First-principles data

We ran DFT (LDA) on In4AlBi2Sb3 (space group P1) (remark: doubtful: it includes the strain energy of another functional's geometry) and found that its energy of mixing from In4AlSb5 and In4AlBi5 in the I-4 structure is 1.586 meV/atom.